Simulation summary

1. NbS8TaTiZr (P2/m): DFT (PBEsol) density of states within about 0.4 eV of the Fermi level 0.398 states/eV per atom
2. ZrVSe4 (Pc): DFT (PBEsol) density of states within about 0.4 eV of the Fermi level 0.376 states/eV per atom, spin polarisation near the Fermi level 71.57 %, largest spin moment on one atom 1.214 μB
3. Pd5NiTe6 (P-3m1), -0.75% uniaxial strain along [0001]: WC density of states within about 0.4 eV of the Fermi level 0.581 states/eV per atom
4. Sn4Ge3Si5 (Cm), +2% biaxial strain in the (010) plane: DFT (r2SCAN) density of states within about 0.4 eV of the Fermi level 0.045 states/eV per atom
5. HfNb3O8 (Cmmm): LAK density of states within about 0.4 eV of the Fermi level 0.531 states/eV per atom
6. C4Ge2Pb3Ta3 (P3m1): DFT (PBEsol) density of states within about 0.4 eV of the Fermi level 0.449 states/eV per atom
7. Co2NiRuSi8 (R3m), -2% biaxial strain in the (10-10) plane: DFT (PBE) density of states within about 0.4 eV of the Fermi level 0.327 states/eV per atom, energy relative to the unstrained cell 8.253 meV/atom, mean in-plane stress, positive in tension -4.796 GPa
8. HfSi4TiZr2 (Pm), -1% biaxial strain in the (001) plane: DFT (r2SCAN) (remark: doubtful: the average over energy may be far from the value at the Fermi level itself, and can even change the other way) density of states within about 0.4 eV of the Fermi level 0.305 states/eV per atom
9. beta-Co, no spin: DFT (PBEsol) density of states within about 0.4 eV of the Fermi level 2.163 states/eV per atom
10. GaLi2Mn3O8 (R-3m), +1.5% shear strain between [11-20] and [0001]: DFT (r2SCAN) density of states within about 0.4 eV of the Fermi level 0.215 states/eV per atom, spin polarisation near the Fermi level -64.39 %, largest spin moment on one atom 2.565 μB, energy relative to the unstrained cell 0.549 meV/atom, shear stress 1.077 GPa
11. C2TaTi (P2/m), -0.75% uniaxial strain along [001]: DFT (PBEsol) density of states within about 0.4 eV of the Fermi level 0.284 states/eV per atom, energy relative to the unstrained cell 0.935 meV/atom, uniaxial stress, positive in tension -3.676 GPa
12. CrMo5N8Zr2 (P2/m): vdW-DF2 density of states within about 0.4 eV of the Fermi level 0.544 states/eV per atom
13. HfN3Zr2 (C2/m): DFT (LDA) density of states within about 0.4 eV of the Fermi level 0.320 states/eV per atom
14. O8Ti3V (Cmmm), +1.2% biaxial strain in the (100) plane: DFT (PBEsol) (remark: doubtful: the average over energy may be far from the value at the Fermi level itself, and can even change the other way) density of states within about 0.4 eV of the Fermi level 0.290 states/eV per atom, spin polarisation near the Fermi level 84.87 %
15. CoSiTi (Pnma): DFT (PBE) density of states within about 0.4 eV of the Fermi level 0.792 states/eV per atom
16. ordered W0.5Mo0.5N (P3m1), +1.5% biaxial strain in the (0001) plane, other dimensions held: DFT (PBEsol) density of states within about 0.4 eV of the Fermi level 0.401 states/eV per atom